DFT results

crystal & case & method & result \\
\hline
4H-carborundum & complex formed by a fluorine substitutional on carbon and a carbon-on-silicon antisite ($\mathrm{F_{C}}$–$\mathrm{C_{Si}}$), 4H polytype, charge +2, spin 1/2, on the hexagonal site of Si and the quasi-cubic site of C, about Cs symmetry, nucleus: C with 1 C at 1.57 Å and 3 Si at 1.92 to 1.97 Å, 1.57 Å from the atom with the most spin & DD-PBE0 on HSE06 geometries & isotropic ¹³C hyperfine coupling a -20.9 MHz; axial ¹³C hyperfine coupling b (A∥ = a + 2b) -0.90 MHz; net spin on the atom (in its Voronoi cell) 0.007 electrons \\
cubic diamond (carbon) & mercury at a substitutional site ($\mathrm{Hg_{C}}$), charge 0, spin 1, about C2v symmetry, nucleus: C with 4 C at 1.50 to 1.57 Å, 1.5 Å from the atom with the most spin, mean of 2 alike & HSE06 & isotropic ¹³C hyperfine coupling a -7.78 MHz; axial ¹³C hyperfine coupling b (A∥ = a + 2b) 0.75 MHz; net spin on the atom (in its Voronoi cell) 0.007 electrons; net s spin on the atom (in its PAW sphere) -0.002 electrons; net p spin on the atom (in its PAW sphere) -0.006 electrons \\